Within QSGW, Al1 In2 N3 (Cmc2_1, no. 36) is found to have a smallest direct gap from quasiparticle self-consistent GW of 2.93 eV.